Within r2SCAN on r2SCAN+rVV10 geometries, intact adsorbed AlF3 on adsorbate-free Cu(111) (adsorbed at a surface density of 1.14 × 10¹⁴ per cm²) is found to have a post-adsorption work function φ of 5.78 eV.
Within rev-vdW-DF2//r2SCAN+rVV10, the removal of one surface atom as SiCl4(g) on α-quartz SiO2(0001) with 9.7 geminal silanols per nm², after replacing 6.3 OH per nm² by Cl (1.44 nm² cell) (remark: not checked against measurements; an upper bound) is found to have an energy cost of removal at the easiest site found, with any ligands abstracted from the surface of 3.76 eV.
the reaction of SiF$_{3}$(CH$_{3}$) with S(O)$_{2}$(OH)(OOH) in water to give SiF$_{3}$(OCH$_{3}$) and H$_{2}$SO$_{4}$ (un-ionized molecules at 1 M in pure water, without explicit solvation) was studied in r2SCAN-D4/SMD//B3LYP-D4 (remark: checked against only a few measurements), where its Gibbs free energy of reaction at 25 °C equals -318.2 kJ mol⁻¹.
Within harmonic transition-state theory on optB88-vdW//rev-vdW-DF2, H transfer from adsorbed CH$_{3}$CHC to the Ni/Si-terminated NiSi(010) surface (unit cell with b < a < c) to give CH$_{2}$CHC* and H* (remark: the same calculation in rev-vdW-DF2 missed its lab check on barriers) is found to have a log10 of the forward rate coefficient in s⁻¹ at 200 °C of 3.6, a log10 of the forward rate coefficient in s⁻¹ at 300 °C of 5.1, a log10 of the forward rate coefficient in s⁻¹ at 400 °C of 6.2 and a log₁₀(k_−1/s⁻¹), reverse step, per site with θ = 1 for each reacting adsorbate, T = 300 °C of 3.1.
Within ωB97M-V/SMD//B3LYP-D4 with no outer waters, the water-solvated [Cu(C$_{4}$H$_{4}$NO$_{2}$)(H$_{2}$O)] complex (linear, singlet, ligand bound by 1 amide N; ligand, in any protonation state: succinimidate) is found to have a Cu IAO atomic charge of 0.68 e, an intrinsic atomic orbital charge on the succinimidate ligand of -0.79 e, a net charge on the water ligand from IAO population analysis of 0.11 e and a partial charge on the most positive H atom from intrinsic atomic orbital analysis of 0.447 e.
Within harmonic transition-state theory on optB88-vdW//rev-vdW-DF2, surface decomposition of AlH$_{3}$I* to AlH$_{3}$* + I* on the Al termination of θ-CuAl$_{2}$(001) (remark: the same calculation in rev-vdW-DF2 missed its lab check on barriers) is found to have a log10 of the forward rate coefficient in s⁻¹ at 200 °C of 10.9, a log10 of the forward rate coefficient in s⁻¹ at 300 °C of 11.2, a log10 of the forward rate coefficient in s⁻¹ at 400 °C of 11.5 and a log₁₀(k_−1/s⁻¹), reverse step, per site with θ = 1 for each reacting adsorbate, T = 300 °C of 11.8.
A gain peak (mostly the C-O stretch of CO bonded to Mo; the lower in wavenumber of 2 such) in the infrared difference spectrum (after less before, reacting groups only, field normal to the surface, 20 cm-1 line width) of the step Mo(CO)6 → Mo(CO)5* + CO on β-Si$_{3}$N$_{4}$(0001) covered with NH$_{2}$ (6.0 nm⁻²) and NH (6.0 nm⁻²) (cell area 1.5 nm²) was studied in r2SCAN+rVV10 (remark: not checked against measurements; the product may have lower forms), where its IR intensity gain per cell, expressed as a single line of equal peak height equals 620 km/mol.
Within LAK on r2SCAN geometries, a Zn atom (bonded to 4 O at 1.93 to 2.12 Å) in InGaZnO$_{4}$ quenched into the amorphous state at 270 K ps⁻¹ (pristine structure from quench run 7) (remark: such values missed their lab check; a learned potential made the glass) is found to have a ⁶⁷Zn C_Q of 27.1 MHz.
Si-substituted Pca2₁ HfO$_{2}$, 6.25% of cation sites ((001) film, ε$_{xx}$ = ε$_{yy}$ = -3%, single SQS cell (Hf$_{30}$Si$_{2}$O$_{64}$)) was studied in DFT-PBEsol (remark: not checked against measurements), where its a-axis length equals 5.107 Å, its b-axis lattice parameter equals 4.838 Å and its c equals 5.134 Å.
Nd-substituted wurtzite AlN (25% cation-site substitution) (fully relaxed, one Al$_{36}$Nd$_{12}$N$_{48}$ SQS, uniform switching through the layered hexagonal (P6_3/mmc) structure) was studied in r2SCAN+rVV10 (remark: this method missed its lab check; real films switch at far lower fields), where its intrinsic coercive field from max. dE/dP along the path, forward switching equals 37.2 MV/cm and its ideal coercive field from the steepest point of the switching energy profile, backward equals 32.9 MV/cm.
Within rev-vdW-DF2//r2SCAN+rVV10, AlCl3/4H-SiC(11-20) (bare) (non-dissociative adsorption, θ = 0.93 nm⁻²) (remark: the same calculation in r2SCAN+rVV10 missed its lab check; counts from the monomer, though the vapour can be largely dimers) is found to have an adsorption energy (negative if bound) of -3.37 eV.
Within ωB97M-V//r2SCAN+rVV10, SiCl$_{4}$ adsorbed on the clean α-Al$_{2}$O$_{3}$(1$\bar{1}$02) surface (coverage 0.82 × 10¹⁴ cm⁻², molecular state) (remark: not checked against measurements; a bond of the surface opens) is found to have an adsorption energy (negative if bound) of -2.08 eV.